DFT results

* tetragonal CdZnS2 in P-4m2, (001) biaxial strain, ε∥ = +2.25%, ε⊥ = 0: HSE06@PBE computed bandgap energy 2.38 eV